First-principles data

Within HSE06, SnBr₂ (space group P6₃/m, #176) is found to have a theoretical electronic band gap of 3.2 eV. In the lab, SnBr2 (Pnma) shows a band gap of 3.4 eV.

Within r²SCAN, Nb₄AuC₂As (space group P6̄m2, #187) is found to have a theoretical electronic band gap of 0.0 eV.

KDyW2O8 (space group C2/c) was studied in HSE06 (remark: 4f levels left out), where its theoretical electronic band gap equals 5.2 eV.

Ni₂GeF₈ (space group C2/m, #12) was studied in HSE06, where its theoretical electronic band gap equals 6.0 eV.

Within HSE06, K₂LiNp₂S₆ (space group C2/m, #12) is found to have a theoretical electronic band gap of 1.0 eV.

Within r2SCAN+rVV10, C₁₀H₁₆O₃ (space group P2₁, #4) is found to have a theoretical electronic band gap of 4.4 eV.

Within HSE06, brannerite-type CuV₂O₆ (space group C2/m, #12) is found to have a theoretical electronic band gap of 3.3 eV.

TlMnPdCl₆ (space group P1, #1) was studied in HSE06, where its theoretical electronic band gap equals 1.6 eV.

Within HSE06, Tl₃Cu₂Br₄Cl₂ (space group I4/mmm, #139) is found to have a theoretical electronic band gap of 0.0 eV.

Within r²SCAN, La₂Mg₂In₃ (space group Cmcm, #63) is found to have a theoretical electronic band gap of 0.0 eV.

Within HSE06, Li5CeTe4 (space group Immm) is found to have a theoretical electronic band gap of 2.2 eV.

CsPbHoBr₆ (space group P312, #149) was studied in HSE06 (remark: 4f levels left out), where its theoretical electronic band gap equals 4.9 eV.

Within r²SCAN, Mg3HfZr2N6 (space group C2/m) is found to have a theoretical electronic band gap of 1.5 eV.

ordered AgCd₀.₅Zn₀.₅F₄ (space group P1̄, #2) was studied in HSE06, where its theoretical electronic band gap equals 2.8 eV.

RaCo2F6 (space group P-31m) was studied in HSE06, where its theoretical electronic band gap equals 4.8 eV.

Within r2SCAN+rVV10, TlAgI3 (space group P21/m) is found to have a theoretical electronic band gap of 0.0 eV.

Within r²SCAN, TaRu₂Zn (space group Fm3̄m, #225) is found to have a theoretical electronic band gap of 0.0 eV.

Within HSE06, Sr₂YRuO₆ (space group Fm3̄m, #225) is found to have a theoretical electronic band gap of 2.1 eV.

Cs₃La(AsO₄)₂ (space group P3̄m1, #164) was studied in HSE06, where its theoretical electronic band gap equals 5.9 eV.

Within r²SCAN, Y₄PdSn₈ (space group Pmm2, #25) is found to have a theoretical electronic band gap of 0.0 eV.

Within HSE06, Sr₃Ce₂HfN₆ (space group C2/m, #12) is found to have a theoretical electronic band gap of 1.9 eV.

Within r2SCAN+rVV10, SrLaAsTe (space group R3m, #160) is found to have a theoretical electronic band gap of 1.1 eV.

Within HSE06, C₆H₆KLiO₇ (space group P1̄, #2) is found to have a theoretical electronic band gap of 6.3 eV.

Ca₂AlVO₆ (space group P2₁/c, #14) was studied in HSE06, where its theoretical electronic band gap equals 3.0 eV.

CdInPS (space group R3m, #160) was studied in r2SCAN+rVV10, where its theoretical electronic band gap equals 1.1 eV.

CsPbCuF₆ (space group Imma, #74) was studied in HSE06, where its theoretical electronic band gap equals 1.5 eV.

Within HSE06, RbSrF₃ (space group P4/mbm, #127) is found to have a theoretical electronic band gap of 8.1 eV.

BaTaS3 (space group P63/mmc) was studied in HSE06, where its theoretical electronic band gap equals 0.0 eV.

RbSrVCl₆ (space group P312, #149) was studied in HSE06, where its theoretical electronic band gap equals 3.0 eV.

Y₃IrPtIn₃ (space group P6̄, #174) was studied in r²SCAN, where its theoretical electronic band gap equals 0.0 eV.

Within HSE06, NaPuBe₂H₈ (space group P3̄, #147) is found to have a theoretical electronic band gap of 2.0 eV.

double perovskite Sr₂CoUO₆ was studied in r2SCAN+U, where its theoretical electronic band gap equals 1.8 eV.